First-principles data

A (100) slab of tetragonal GaIn₂Te₂Se (I4mm) (6.3 Å thin film) was studied in DFT-PBEsol, where its surface energy equals 0.38 J/m². A (101) slab of tetragonal Cu₂BeI₄ (I-42m) (10.5 Å thin film) was studied in DFT (LDA) (remark: doubtful: it includes the strain energy of another functional's geometry), where its surface energy equals 0.21 J/m². Within DFT-PBEsol, a (010) slab of monoclinic NbZr₅C₆ (C2/m) (4.9 Å thin film) is found to have a surface energy of 3.51 J/m². Within DFT-PBEsol, a (100) slab of tetragonal AlPd₂ScSr (I-4m2) (6.4 Å thin film) is found to have a surface energy of 1.15 J/m². A (010) slab of orthorhombic CoTa₅ (Cmmm) (19.9 Å thin film) was studied in DFT-r2SCAN, where its surface energy equals 2.68 J/m². Within MS1, the (010) surface of AgInSTe (Cc) (4.3 Å film) (remark: doubtful: it includes the strain energy of another functional's geometry) is found to have a surface energy of 0.26 J/m². Within DFT-r2SCAN, the (10-10) surface of SrMg2Ag2Sn2 (R-3m) (5.4 Å film) is found to have a surface energy of 0.86 J/m². Within DFT-PBEsol, a (10-10) slab of rhombohedral InMg₅ (R32) (9.5 Å thin film) is found to have a surface energy of 0.75 J/m². A (110) slab of tetragonal Zn₂Fe (I4/mmm) (9.1 Å thin film) was studied in DFT-PBEsol, where its surface energy equals 1.67 J/m². A (010) slab of orthorhombic Zn₃Ir₃Mg₂ (Amm2) (11.8 Å thin film) was studied in SCAN+rVV10 (remark: doubtful: it includes the strain energy of another functional's geometry), where its surface energy equals 1.77 J/m². A (001) slab of orthorhombic CdCa₂O₃ (Immm) (20.0 Å thin film) was studied in DFT (LDA) (remark: doubtful: it includes the strain energy of another functional's geometry), where its surface energy equals 1.67 J/m². A (010) slab of monoclinic Cr₂Sc₂CSi₂ (C2/m) (8.6 Å thin film) was studied in PET-OMat-S (machine-learned potential), where its surface energy equals 2.11 J/m². Within DFT-PBEsol, the (11-20) surface of PtNi6 (R-3m) (6.4 Å film) is found to have a surface energy of 2.42 J/m². A (101) slab of tetragonal CuPt₅W₄ (P4/mmm) (10.8 Å thin film) was studied in r²SCAN+SOC (remark: doubtful: it includes the strain energy of another functional's geometry), where its surface energy equals 2.69 J/m². A (11-20) slab of rhombohedral Cu₃Ni₂Ru₂ (R3m) (6.4 Å thin film) was studied in AM05 (remark: doubtful: it includes the strain energy of another functional's geometry), where its surface energy equals 2.77 J/m². A (11-20) slab of trigonal NiCo₄Fe (P3m1) (3.7 Å thin film) was studied in MEAM (force field), where its surface energy equals 2.13 J/m².